First-principles data

B9C2N9 (space group R3m), temperature: 300 / r²SCAN / isotopically pure average lattice thermal conductivity at 300 K (r2SCAN, BTE): 1310.29 W/m-K / four-phonon contribution to the total scattering rate of heat-carrying phonons at 300 K (BTE, r2SCAN): 0.7 % / mean free path above which phonons carry half of the heat at 300 K (Boltzmann transport, r²SCAN): 342.2 nm / relative increase in r²SCAN κ$_{lat}$ at T = 300 K on removing phonon-isotope scattering: 90.2 %
B2SeS (space group P-3m1), temperature: 300 / r2SCAN+D4 / isotopically pure average lattice thermal conductivity at 300 K (r2SCAN, BTE): 128.21 W/m-K / four-phonon contribution to the total scattering rate of heat-carrying phonons at 300 K (BTE, r2SCAN): 2.0 % / mean free path above which phonons carry half of the heat at 300 K (Boltzmann transport, r²SCAN): 162.8 nm
Os$_2$GeSi$_2$ (space group Pbcn, #60), temperature: 300 / r²SCAN / isotopically pure average lattice thermal conductivity at 300 K (r2SCAN, BTE): 6.04 W/m-K / four-phonon contribution to the total scattering rate of heat-carrying phonons at 300 K (BTE, r2SCAN): 7.0 % / mean free path above which phonons carry half of the heat at 300 K (Boltzmann transport, r²SCAN): 79.2 nm
WMoSi2P6 (space group P-3m1), temperature: 300 / r2SCAN+rVV10 / isotopically pure average lattice thermal conductivity at 300 K (r2SCAN, BTE): 54.41 W/m-K / four-phonon contribution to the total scattering rate of heat-carrying phonons at 300 K (BTE, r2SCAN): 5.0 % / mean free path above which phonons carry half of the heat at 300 K (Boltzmann transport, r²SCAN): 139.8 nm
Ga$_2$GeTe$_2$ (space group R3m, #160), temperature: 300 / r2SCAN+rVV10 / isotopically pure average lattice thermal conductivity at 300 K (r2SCAN, BTE): 11.94 W/m-K / four-phonon contribution to the total scattering rate of heat-carrying phonons at 300 K (BTE, r2SCAN): 11.0 % / mean free path above which phonons carry half of the heat at 300 K (Boltzmann transport, r²SCAN): 91.0 nm
AlWSi$_2$ON$_4$F (space group R3m, #160), temperature: 300 / r2SCAN+rVV10 / isotopically pure average lattice thermal conductivity at 300 K (r2SCAN, BTE): 42.09 W/m-K / four-phonon contribution to the total scattering rate of heat-carrying phonons at 300 K (BTE, r2SCAN): 11.0 % / mean free path above which phonons carry half of the heat at 300 K (Boltzmann transport, r²SCAN): 82.7 nm
TmOCl (space group R-3m, #166), temperature: 300 / r2SCAN+D4 / isotopically pure average lattice thermal conductivity at 300 K (r2SCAN, BTE): 13.21 W/m-K / four-phonon contribution to the total scattering rate of heat-carrying phonons at 300 K (BTE, r2SCAN): 4.0 % / mean free path above which phonons carry half of the heat at 300 K (Boltzmann transport, r²SCAN): 43.4 nm
Sr3Nb4O8Te (space group P21/m), temperature: 300 / r²SCAN / isotopically pure average lattice thermal conductivity at 300 K (r2SCAN, BTE): 8.33 W/m-K / four-phonon contribution to the total scattering rate of heat-carrying phonons at 300 K (BTE, r2SCAN): 5.0 % / mean free path above which phonons carry half of the heat at 300 K (Boltzmann transport, r²SCAN): 19.2 nm